{"formula": "Zr6Cr3IrPt2", "sg": "Cmmm", "xc": "BLYP", "remark": "doubtful: it includes the strain energy of another functional's geometry", "mixing energy relative to Zr2CrPt and Zr2CrIr in the P4/mmm structure [meV per atom]": -0.487}